First-principles data

Task: estimate the PBEsol result for t-hafnium dioxide (-3% biaxial strain parallel to (110)).
Answer: E_strain 32.04 meV/atom and mean in-plane normal stress in the tension-positive convention -16.45 GPa

Q: What does rigid-ion Morse (force field) give for ordered Sn0.5Si0.5O2 (Cmmm) (+3% biaxial strain parallel to (010))?
A: The E_strain is 35.90 meV/atom and the mean in-plane normal stress in the tension-positive convention is 17.85 GPa.